Compound	Symmetry	Functional	Formation energy per atom [eV per atom]
RbTiCl4	Cmcm	r2SCAN+U+rVV10	-2.01
NaMgMoF6	P-31c	r2SCAN+U	-3.18
Na2MnF4	P4122	r2SCAN meta-GGA	-2.92
LiCuNbBr7	C2	r2SCAN+rVV10	-1.00
CsCuAl2S4	Pma2	HSE06 hybrid DFT	-1.14
CsPtBr3	Pm-3m	r2SCAN meta-GGA	-0.96
LiTbO2	Pnma	HSE06 hybrid DFT	-3.01
NbVO4	I41	r2SCAN+rVV10	-2.85
CsCu4Se4	P21/m	r2SCAN+rVV10	-0.42
rubidium ferrite	Pna21	r2SCAN+U	-1.78
ThMn2GaGe	I4mm	r2SCAN meta-GGA	-0.52
BaBi2O4	C2/m	r2SCAN meta-GGA	-1.65